| crystal | space group | case | theory | atomic volume [A^3/atom] |
|---|---|---|---|---|
| NbTaY₂O₈ | Immm, no. 71 | P = 20 GPa | PBE | 12 |